Computed values

Ho2CCl2 (space group P-3m1, No. 164) by rev-vdW-DF2 -> density ρ 6.44 g/cm3, energy above the convex hull of competing phases -21 meV/atom
Ca2V3O8 (space group C2/m) by r2SCAN+U (remark: the magnetic order is undecided) -> total magnetic moment per atom 0.23 μ_B/atom
MnFe8 (space group I4/mmm, No. 139), (101) facet by DFT-r2SCAN -> surface formation energy 2.38 J/m2
MnPd4 (space group I4/m, No. 87) by r2SCAN+DMFT at 600 K with a fixed double counting, paramagnetic, with an assumed rate for phonons (remark: with mostly assumed scattering) -> DMFT resistivity at 600 K 37 μΩ·cm, S (DMFT, 600 K) -46.7 μV/K
Fe9ZnGe2 (space group P4/mmm, No. 123) by r2SCAN, with independent particles -> imaginary part of the film's refractive index at 365 nm 2.70, n (film, λ = 365 nm) 1.89
GaAlSe3 (space group Cc, No. 9) by DFT-r2SCAN -> κ_L along the highest-κ direction at 300 K (r2SCAN, BTE) 7.22 W/(m·K), lattice thermal conductivity enhancement on isotopic purification at 300 K (r2SCAN) 2.41 %
Pd5B2 (space group C2/c, No. 15) by isotropic Eliashberg theory in r2SCAN -> superconducting critical temperature T_c (isotropic Migdal–Eliashberg, r2SCAN) 0.0 K
anatase (TiO2) by DFT-r2SCAN -> ΔE_f -3.33 eV/atom; vs measured: formation enthalpy -938.7 kJ/mol, or -3.243 eV/atom (anatase, 298.15 K)
Sn2O3 (space group P2_1/c, No. 14), bands: hse06, direction: fastest, kelvin: 300, field: 300, length: 50, deformation: 0.5 by ensemble Monte Carlo (on r2SCAN's valleys corrected by HSE06, with an input set by hand) (remark: with an input chosen by hand) -> peak drift velocity v_p of electrons 1.70 10⁷ cm/s, electric field to reach 90% of the maximum electron drift velocity 280 kV/cm, electron drift velocity under an applied field of 300 kV/cm 1.58 10⁷ cm/s, average electron energy at 300 kV/cm 0.169 eV, electron v_avg from x = 0 to 50 nm under an applied field of 300 kV/cm 1.54 10⁷ cm/s, electron drift mobility in the field direction from Monte Carlo simulation 180 cm²/(V s)
SrFeIrO6 (space group P312, No. 149) by DFT-r2SCAN -> cell volume per atom 13.1 Å^3/atom
Tl3TaO4 (space group Imm2) by r2SCANh (remark: without LO-TO splitting) -> highest Γ-point phonon frequency 862 cm-1
Mn3CrSe6 (space group R-3, No. 148) by DFT-r2SCAN (remark: without scattering by electrons or spins; metallic, and in good metals electrons carry most of the heat; the lattice part leaves out scattering by electrons, so may be too high) -> κ_L along a at 300 K (BTE, r2SCAN) 2.12 W/(m·K), BTE-calculated b-direction phonon thermal conductivity κ_ph at 300 K in r2SCAN 2.12 W/(m·K), κ_L,c(300 K) from DFT (r2SCAN) + phonon BTE 1.70 W/(m·K), lattice contribution to the thermal conductivity at 300 K (directional average, single isotope per element, r2SCAN + BTE) 2.00 W/(m·K), κ_L along the highest-κ direction at 300 K (r2SCAN, BTE) 2.12 W/(m·K)
Zr3Al (space group I4/mmm) by DFT-r2SCAN -> total magnetic moment per atom 0.00 μ_B/atom
CsAlTiO4 (space group Imm2, No. 44) by DFT-HSE06 -> theoretical minimum vertical gap between the valence and conduction bands 5.84 eV
Zn4TeSe3 (space group P-43m, No. 215) by r2SCAN+rVV10 -> total magnetic moment per atom 0.00 μ_B/atom
MgNi4O8 (space group R-3m, No. 166), temperature: 300, mass of: O, mass: 48.0 by Boltzmann equation in r2SCAN+U, with O's mass set to 48 (remark: without scattering by spins) -> b-axis lattice thermal conductivity κ_l at T = 300 K from Boltzmann transport theory in r2SCAN+U, with one element assigned a different mass 27.49 W/(m·K), phonon thermal conductivity in the c direction at 300 K from the BTE with r2SCAN+U force constants and an artificial mass for one element 6.53 W/(m·K)